Computed values

Ge7Si (P-4m2), +2% uniaxial strain along [100] by PBEsol → computed energy band gap 0.00 eV
monoclinic Ag1 As2 Na5 S8 (Pm, #6), uniaxial strain ε = -1.5% along [010] by r2SCAN → maximum distance from Na to its first-shell neighbors 2.799 angstrom
orthorhombic ordered Ta₀.₅Nb₀.₅As (Imm2, #44), -2.4% biaxial strain parallel to (001) by r2SCAN (remark: without LO-TO splitting) → highest phonon wavenumber at q = 0 (without LO–TO splitting) 279 cm⁻¹
monoclinic ordered Hf₀.₅Zr₀.₅SnS₂Se₂ (C2/m, #12) by rev-vdW-DF2 → formation energy -0.93 eV atom⁻¹
tetragonal LaYAgAl intermetallic (P4mm, #99) by r2SCAN → density of states within about 0.2 eV of the Fermi energy 0.689 states/eV per atom, ⟨v_F⟩ 3.351 10⁵ m/s
monoclinic CoRuNi₁₆ intermetallic (C2/m, #12) by MACE-MPA-0 (machine-learned potential) → Voigt–Reuss–Hill shear modulus 98.47 GPa, VRH-averaged elastic modulus E 256.4 GPa, ν (Hill average) 0.302, speed of sound (longitudinal, polycrystalline) 6.175 km/s, transverse sound velocity v_t of the polycrystalline aggregate 3.290 km/s, elastic-constant Debye temperature T_D 489.9 K
rhombohedral Cd7 Se3 Te4 (R3m, #160) by Stillinger-Weber (force field) → lowest Γ-point phonon frequency excluding acoustic modes (imaginary reported as negative) 24.30 cm⁻¹
orthorhombic Au1 Ca1 La1 S1 Se2 (Cmcm, #63) by PBEsol → bulk modulus K 56 GPa
tetragonal As1 Nb9 O25 (P4/n, #85), uniaxial strain ε = -1.5% along [110] by HSE06 → c 3.831 angstrom, ρ 4.671 g/cm^3, average distance from each atom to its closest neighbor 1.820 angstrom, shortest bond length from Nb to its first coordination sphere 1.769 angstrom, maximum distance from Nb to its first-shell neighbors 2.303 angstrom, avg. transverse strain ε_T 0.379 %
hexagonal CaAgBi intermetallic (P6₃mc, #186), at a pressure of 4 GPa by PET-OMat-S (machine-learned potential) → atomic volume 25.3 Å³ per atom
triclinic C₅₁H₃₃Cl₃O₄S₄ (P1, #1) by MGGAC → computed lowest direct bandgap 3.051 eV
Mn2Ga2AlIn (Cm) by HSE06 (remark: doubtful: it includes the strain energy of another functional's geometry) → ΔE relative to the Amm2 configuration 6.446 meV atom⁻¹
rhombohedral MgSnN₂ (magnesium tin nitride) (R3̄m, #166) by HSE06 → atomic volume 11.1 Å³ per atom
CuGaTe2 (Pm), -1.6% biaxial strain in the (001) plane by r²SCAN+D3(BJ) → density of states within about 0.2 eV of the Fermi energy 0.033 states/eV per atom, strain energy 3.584 meV atom⁻¹, average in-plane stress (tensile positive) -1.388 GPa
tetragonal MnBiO₄ (manganese bismuth oxide) (I4₁/amd, #141), up-up-down-down spin configuration by PBEsol → total magnetic moment per atom 0.00 μB/atom
Ca3Ga2O6 (I4/mmm), +1% uniaxial strain along [100] by HSE06 → 589 nm reflectivity 9.326 %, index of refraction at 589 nm 1.879, k at 589 nm 0.000, index of refraction at 193 nm 2.174, k at 193 nm 0.235
monoclinic Hg1 S2 Te1 Zn2 (Cm, #8) by PET-MAD-S 1.6 (machine-learned potential) → atomic volume 24.3 Å³ per atom
trigonal Hg2 Mg1 S1 Se2 (P3m1, #156) by PET-OMat-S (machine-learned potential) (remark: without LO-TO splitting) → highest phonon wavenumber at q = 0 (without LO–TO splitting) 218 cm⁻¹
monoclinic Ge1 Se3 Sn2 (C2/c, #15) by PET-MAD-S 1.6 (machine-learned potential) → maximum phonon frequency at Γ (simulation cell) 155.5 cm⁻¹, ΔE relative to the Immm configuration -4.145 meV atom⁻¹
rhombohedral Ge3 Sc2 Se3 Te3 (R3m, #160), at a pressure of 4 GPa by rev-vdW-DF2 → atomic volume 23.8 Å³ per atom
rhombohedral Ge1 N1 S3 (R3̄, #148), in the unit cell of SnNS₃ by rev-vdW-DF2 (remark: doubtful) → density of states within about 0.2 eV of the Fermi energy 0.269 states/eV per atom
trigonal ordered Hf₀.₇₅Zr₀.₂₅Se₀.₇₅Te₁.₂₅ (P3m1, #156), at a pressure of 3 GPa by r²SCAN+D3(BJ) → unit-cell parameter a 3.816 angstrom, c 25.14 angstrom, ρ 7.863 g/cm^3, average distance from each atom to its closest neighbor 2.752 angstrom
orthorhombic ordered Si₀.₇₅Ge₀.₂₅C (Amm2, #38), at a pressure of 12 GPa by vdW-DF3-opt2 → atomic volume 10.7 Å³ per atom
CdPb2Br6 (R-3m) by r²SCAN+rVV10 → formation energy -1.22 eV atom⁻¹